Computed values

gas-phase protolysis Pt(CH3)2(cod) + HCOOH → Pt(HCOO)(CH3)(cod) + CH4, cod: 1,5-cyclooctadiene by transition-state theory with Eckart tunneling on PW6B95-D3(BJ)//ωB97X-D3(BJ) (remark: the same calculation in ωB97M-V missed its lab check on rates) => base-10 logarithm of the limiting high-pressure rate constant k∞ in cm³ molecule⁻¹ s⁻¹ at 100 °C -25.5, base-10 logarithm of the limiting high-pressure rate constant k∞ in cm³ molecule⁻¹ s⁻¹ at 200 °C -23.3, base-10 logarithm of the limiting high-pressure rate constant k∞ in cm³ molecule⁻¹ s⁻¹ at 300 °C -21.8, base-10 logarithm of the limiting high-pressure rate constant k∞ in cm³ molecule⁻¹ s⁻¹ at 400 °C -20.7
gas-phase oxidative addition Pt(CH3)2(cod) + CH4 → PtH(CH3)3(cod), cod: 1,5-cyclooctadiene by transition-state theory with Eckart tunneling on PBE0-D3(BJ)//ωB97X-D3(BJ) (remark: the same calculation in ωB97M-V missed its lab check on rates; may be far slower at low pressure) => base-10 logarithm of the limiting high-pressure rate constant k∞ in cm³ molecule⁻¹ s⁻¹ at 100 °C -41.8, base-10 logarithm of the limiting high-pressure rate constant k∞ in cm³ molecule⁻¹ s⁻¹ at 200 °C -35.8, base-10 logarithm of the limiting high-pressure rate constant k∞ in cm³ molecule⁻¹ s⁻¹ at 300 °C -31.9, base-10 logarithm of the limiting high-pressure rate constant k∞ in cm³ molecule⁻¹ s⁻¹ at 400 °C -29.1
gas-phase reaction Al(CH3)3 + cyclo[NHSiH2NHSiH2] → Al(NHSiH2NHSiH2CH3)(CH3)2, second reactant: a molecular model of a silazane ring of two Si; surface modeled: silicon nitride by transition-state theory with Eckart tunneling on r²SCAN-D4//ωB97X-D3(BJ) (remark: not checked against measurements; a structure keeps a stray imaginary mode; overstated, as the saddle lies below the reactants) => base-10 logarithm of the limiting high-pressure rate constant k∞ in cm³ molecule⁻¹ s⁻¹ at 100 °C -10.9, base-10 logarithm of the limiting high-pressure rate constant k∞ in cm³ molecule⁻¹ s⁻¹ at 200 °C -11.8, base-10 logarithm of the limiting high-pressure rate constant k∞ in cm³ molecule⁻¹ s⁻¹ at 300 °C -12.4, base-10 logarithm of the limiting high-pressure rate constant k∞ in cm³ molecule⁻¹ s⁻¹ at 400 °C -12.8
gas-phase formation of MoO2(SiCl3)Cl and SiCl4 from MoO2Cl2 and Si2Cl6 by silylation by transition-state theory with Eckart tunneling on ωB97M-V//ωB97X-D3(BJ) (remark: not checked against measurements) => base-10 logarithm of the limiting high-pressure rate constant k∞ in cm³ molecule⁻¹ s⁻¹ at 100 °C -48.0, base-10 logarithm of the limiting high-pressure rate constant k∞ in cm³ molecule⁻¹ s⁻¹ at 200 °C -41.2, base-10 logarithm of the limiting high-pressure rate constant k∞ in cm³ molecule⁻¹ s⁻¹ at 300 °C -36.7, base-10 logarithm of the limiting high-pressure rate constant k∞ in cm³ molecule⁻¹ s⁻¹ at 400 °C -33.6
MoCl4 + SiH(CH3)3 → MoHCl3 + SiCl(CH3)3 (gas-phase ligand exchange) by transition-state theory with Eckart tunneling on PW6B95-D3(BJ)//ωB97X-D3(BJ) (remark: not checked against measurements) => base-10 logarithm of the limiting high-pressure rate constant k∞ in cm³ molecule⁻¹ s⁻¹ at 100 °C -24.2, base-10 logarithm of the limiting high-pressure rate constant k∞ in cm³ molecule⁻¹ s⁻¹ at 200 °C -22.3, base-10 logarithm of the limiting high-pressure rate constant k∞ in cm³ molecule⁻¹ s⁻¹ at 300 °C -21.0, base-10 logarithm of the limiting high-pressure rate constant k∞ in cm³ molecule⁻¹ s⁻¹ at 400 °C -20.0
SiH2I2 + SiH3N(CH3)2 → SiHI2N(CH3)2 + SiH4 (gas-phase ligand exchange) by transition-state theory with Eckart tunneling on ωB97M-V//ωB97X-D3(BJ) (remark: not checked against measurements; part of the path wasn't followed, so the barrier may be higher) => base-10 logarithm of the limiting high-pressure rate constant k∞ in cm³ molecule⁻¹ s⁻¹ at 100 °C -26.6, base-10 logarithm of the limiting high-pressure rate constant k∞ in cm³ molecule⁻¹ s⁻¹ at 200 °C -24.4, base-10 logarithm of the limiting high-pressure rate constant k∞ in cm³ molecule⁻¹ s⁻¹ at 300 °C -22.9, base-10 logarithm of the limiting high-pressure rate constant k∞ in cm³ molecule⁻¹ s⁻¹ at 400 °C -21.9
gas-phase ligand exchange IrCp(CO)2 + Al(CH3)3 → Ir(CH3)(CO)2 + Al(CH3)2Cp by transition-state theory with Eckart tunneling on PW6B95-D3(BJ)//ωB97X-D3(BJ) (remark: not checked against measurements; one step's saddle wasn't found in DFT) => base-10 logarithm of the limiting high-pressure rate constant k∞ in cm³ molecule⁻¹ s⁻¹ at 100 °C -30.6, base-10 logarithm of the limiting high-pressure rate constant k∞ in cm³ molecule⁻¹ s⁻¹ at 200 °C -26.4, base-10 logarithm of the limiting high-pressure rate constant k∞ in cm³ molecule⁻¹ s⁻¹ at 300 °C -24.3, base-10 logarithm of the limiting high-pressure rate constant k∞ in cm³ molecule⁻¹ s⁻¹ at 400 °C -22.8
gas-phase abstraction Ru(C2H5)Cp(CO)2 + H → Ru(CH3CH)Cp(CO)2 + H2 by transition-state theory with Eckart tunneling on r²SCAN-D4//ωB97X-D3(BJ) (remark: not checked against measurements) => base-10 logarithm of the limiting high-pressure rate constant k∞ in cm³ molecule⁻¹ s⁻¹ at 100 °C -9.5, base-10 logarithm of the limiting high-pressure rate constant k∞ in cm³ molecule⁻¹ s⁻¹ at 200 °C -9.7, base-10 logarithm of the limiting high-pressure rate constant k∞ in cm³ molecule⁻¹ s⁻¹ at 300 °C -9.8, base-10 logarithm of the limiting high-pressure rate constant k∞ in cm³ molecule⁻¹ s⁻¹ at 400 °C -9.9
gas-phase abstraction Ru(EtCp)2 + OH → Ru(cyclo[C(CHCH3)CHCHCHCH])(EtCp) + H2O by transition-state theory with Eckart tunneling on r²SCAN-D4//ωB97X-D3(BJ) (remark: not checked against measurements; overstated, as the saddle lies below the reactants) => base-10 logarithm of the limiting high-pressure rate constant k∞ in cm³ molecule⁻¹ s⁻¹ at 100 °C -9.3, base-10 logarithm of the limiting high-pressure rate constant k∞ in cm³ molecule⁻¹ s⁻¹ at 200 °C -9.3, base-10 logarithm of the limiting high-pressure rate constant k∞ in cm³ molecule⁻¹ s⁻¹ at 300 °C -9.6, base-10 logarithm of the limiting high-pressure rate constant k∞ in cm³ molecule⁻¹ s⁻¹ at 400 °C -9.9
protolytic elimination of CH4 from Ga(CH3)3 + CH3OH to form Ga(CH3O)(CH3)2 in the gas phase by transition-state theory with Eckart tunneling on PW6B95-D3(BJ)//ωB97X-D3(BJ) (remark: the same calculation in ωB97M-V missed its lab check on rates) => base-10 logarithm of the limiting high-pressure rate constant k∞ in cm³ molecule⁻¹ s⁻¹ at 100 °C -19.0, base-10 logarithm of the limiting high-pressure rate constant k∞ in cm³ molecule⁻¹ s⁻¹ at 200 °C -18.0, base-10 logarithm of the limiting high-pressure rate constant k∞ in cm³ molecule⁻¹ s⁻¹ at 300 °C -17.3, base-10 logarithm of the limiting high-pressure rate constant k∞ in cm³ molecule⁻¹ s⁻¹ at 400 °C -16.7
gas-phase reaction SiCl(CH3)3 + SiH(OSiH3)3 → Si(CH3)3(Si(OSiH3)3) + HCl, second reactant: a molecular model of a hydride; surface modeled: silica by transition-state theory with Eckart tunneling on r²SCAN-D4//ωB97X-D3(BJ) (remark: not checked against measurements) => base-10 logarithm of the limiting high-pressure rate constant k∞ in cm³ molecule⁻¹ s⁻¹ at 100 °C -43.4, base-10 logarithm of the limiting high-pressure rate constant k∞ in cm³ molecule⁻¹ s⁻¹ at 200 °C -37.3, base-10 logarithm of the limiting high-pressure rate constant k∞ in cm³ molecule⁻¹ s⁻¹ at 300 °C -33.3, base-10 logarithm of the limiting high-pressure rate constant k∞ in cm³ molecule⁻¹ s⁻¹ at 400 °C -30.4
gas-phase protolytic ligand exchange between MoCl4 and CH3CH(CH3)OH forming Mo(CH3CH(CH3)O)Cl3 and HCl by transition-state theory with Eckart tunneling on ωB97M-V//ωB97X-D3(BJ) (remark: this method missed its lab check on rates; overstated, as the saddle lies below the reactants) => base-10 logarithm of the limiting high-pressure rate constant k∞ in cm³ molecule⁻¹ s⁻¹ at 100 °C -13.4, base-10 logarithm of the limiting high-pressure rate constant k∞ in cm³ molecule⁻¹ s⁻¹ at 200 °C -13.7, base-10 logarithm of the limiting high-pressure rate constant k∞ in cm³ molecule⁻¹ s⁻¹ at 300 °C -13.8, base-10 logarithm of the limiting high-pressure rate constant k∞ in cm³ molecule⁻¹ s⁻¹ at 400 °C -13.9
gas-phase reaction WCl5 + C6H5OH → W(OC6H5)Cl4 + HCl, second reactant: a molecular model of a phenolic hydroxyl; surface modeled: an oxidised carbon mask, or a resist by transition-state theory with Eckart tunneling on r²SCAN-D4//ωB97X-D3(BJ) (remark: not checked against measurements; strong spin-orbit coupling is left out) => base-10 logarithm of the limiting high-pressure rate constant k∞ in cm³ molecule⁻¹ s⁻¹ at 100 °C -15.0, base-10 logarithm of the limiting high-pressure rate constant k∞ in cm³ molecule⁻¹ s⁻¹ at 200 °C -15.0, base-10 logarithm of the limiting high-pressure rate constant k∞ in cm³ molecule⁻¹ s⁻¹ at 300 °C -15.0, base-10 logarithm of the limiting high-pressure rate constant k∞ in cm³ molecule⁻¹ s⁻¹ at 400 °C -15.0
protolytic elimination of HCl from TaCl5 + H2O2 to form Ta(OOH)Cl4 in the gas phase by transition-state theory with Eckart tunneling on PBE0-D3(BJ)//ωB97X-D3(BJ) (remark: the same calculation in ωB97M-V missed its lab check on rates) => base-10 logarithm of the limiting high-pressure rate constant k∞ in cm³ molecule⁻¹ s⁻¹ at 100 °C -15.9, base-10 logarithm of the limiting high-pressure rate constant k∞ in cm³ molecule⁻¹ s⁻¹ at 200 °C -15.5, base-10 logarithm of the limiting high-pressure rate constant k∞ in cm³ molecule⁻¹ s⁻¹ at 300 °C -15.1, base-10 logarithm of the limiting high-pressure rate constant k∞ in cm³ molecule⁻¹ s⁻¹ at 400 °C -14.9
TiF4 + Si2H6 → TiHF3 + SiH3SiH2F (gas-phase ligand exchange) by transition-state theory with Eckart tunneling on PW6B95-D3(BJ)//ωB97X-D3(BJ) (remark: not checked against measurements) => base-10 logarithm of the limiting high-pressure rate constant k∞ in cm³ molecule⁻¹ s⁻¹ at 100 °C -28.1, base-10 logarithm of the limiting high-pressure rate constant k∞ in cm³ molecule⁻¹ s⁻¹ at 200 °C -25.0, base-10 logarithm of the limiting high-pressure rate constant k∞ in cm³ molecule⁻¹ s⁻¹ at 300 °C -23.0, base-10 logarithm of the limiting high-pressure rate constant k∞ in cm³ molecule⁻¹ s⁻¹ at 400 °C -21.6
gas-phase protolysis CoCp(CO)2 + CH3OH → Co(CH3O)(CO)2 + CpH by transition-state theory with Eckart tunneling on ωB97M-V//ωB97X-D3(BJ) (remark: this method missed its lab check on rates; needs a change of spin, so may be far slower) => common logarithm of the limiting high-pressure second-order rate constant in cm³/(molecule·s) at 100 °C via the triplet pathway -28.2, common logarithm of the limiting high-pressure second-order rate constant in cm³/(molecule·s) at 200 °C via the triplet pathway -25.1, common logarithm of the limiting high-pressure second-order rate constant in cm³/(molecule·s) at 300 °C via the triplet pathway -23.0, common logarithm of the limiting high-pressure second-order rate constant in cm³/(molecule·s) at 400 °C via the triplet pathway -21.5